{"compound": "Au2SiS2Se", "space_group": "Imm2", "method": "TASK", "electronic DOS in a window of about ±0.2 eV centered on the Fermi energy [states/eV per atom]": 0.075}
{"compound": "IrNiSi", "space_group": "P4/nmm", "method": "r2SCAN", "electronic DOS in a window of about ±0.2 eV centered on the Fermi energy [states/eV per atom]": 0.770}
{"compound": "U2NBiSe2", "space_group": "P-4m2", "method": "PBEsol+SOC", "electronic DOS in a window of about ±0.2 eV centered on the Fermi energy [states/eV per atom]": 1.607, "maximum site-projected spin moment [μ_B]": 1.795, "maximum magnitude of the site-projected orbital moment [μ_B]": 2.311}
{"compound": "UAs", "space_group": "Pm-3m", "method": "PBEsol", "electronic DOS in a window of about ±0.2 eV centered on the Fermi energy [states/eV per atom]": 2.371, "mean Fermi velocity ⟨vF⟩ [10⁵ m/s]": 1.381, "degree of spin polarisation around EF [%]": 81.24, "modulus of rigidity (Hill average) [GPa]": 32.21, "Young's modulus E in the Hill approximation [GPa]": 88.20, "elastic modulus C11 [GPa]": 181.5}